Computed values

* orthorhombic Co2 Ni1 Pd3 Ti6 in Cmmm, orthorhombic: HSE12 computed electronic band gap 0.0 eV
* orthorhombic Co5 Cu1 Pt2 in Cmmm, orthorhombic: r²SCAN computed electronic band gap 0.0 eV
* hexagonal Cd1 Eu1 Sn1 in P63mc, hexagonal, (10-10)-oriented surface, slab thickness = 12.7 Å: HISS computed electronic band gap 0.0 eV
* Au3 Bi2 Sb1, thin (100)-oriented layer, thickness ≈ 14 Å, indexed as {11-20} in the underlying hexagonal cell, As substituted for the outermost Bi: HISS computed electronic band gap 0.0 eV
* Ba2In6Sn in P-3m1: HSE06 computed electronic band gap 0.0 eV
* cubic Al1 Cr2 Fe1 in F-43m, cubic: PBEsol+SOC (remark: doubtful) computed electronic band gap 0.0 eV
* As5 Sc4 Ti1, thin (100)-oriented layer, ~8 Å thick ({310} of the parent cubic lattice), outermost Sc replaced by Mg: HSE06 computed electronic band gap 0.0 eV
* Co3PtNi2, (001) film, about 10 Å thick, with Cu for the outermost Co: HISS computed electronic band gap 0.0 eV
* tetragonal Cd1 Se1 in P42/mnm, tetragonal: HSE06 computed electronic band gap 1.7 eV; vs lab value: Cd1 Se1 (phase not stated): band gap 1.8 eV (300 K, direct; wurtzite or zinc blende not distinguished)
* orthorhombic Au1 Ni2 Zn1 in Pmmn, orthorhombic: HSE06 computed electronic band gap 0.0 eV
* rhombohedral H1 Nb1 S2 in R3m, rhombohedral, 2D sheet, 1-layer: HSE06+D3 computed electronic band gap 3.3 eV
* Ta2W3 in P4/mmm, (110) surface, 9.0 Å film: r²SCAN computed electronic band gap 0.0 eV
* triclinic Al2 Br2 I4 Sn1 in P1, triclinic: evGW0@r²SCAN computed electronic band gap 4.0 eV
* trigonal Ag4 Au1 In1 in P3m1, trigonal, (11-20)-oriented surface, slab thickness = 8.9 Å: GGA-PBEsol computed electronic band gap 0.0 eV
* hexagonal Cu1 Ga1 Zr1 in P-6m2, hexagonal, (11-20)-oriented surface, slab thickness = 4.1 Å: HISS computed electronic band gap 0.0 eV
* InAl3As3Sb in Cm: HISS computed electronic band gap 1.9 eV